Formula  System  Functional  Remark  Emission width at 0 K (hole capture at charge -3) [eV]
β-Ga₂O₃  Mg–vacancy complex (Mg_{Ga}–V_{Ga}), Ga sites: CN = 4 to O, d_avg = 1.84 Å, and CN = 6 to O, d_avg = 2.00 Å, M = 2 μB (q = -2), 1 μB (q = -3), metastable at q = -2  r2SCAN  the pair isn't bound at some charges; an unsure charge correction; the host also self-traps holes; its two charges lie on unlike sites; such values missed their lab check  0.38